Calculated properties

SG4 gives Cd3Hg2S2Se4Zn [P1] an alloy formation enthalpy from the Cm parent compounds HgZn2SSe2 and HgCd2SSe2 of 2.560 meV atom⁻¹.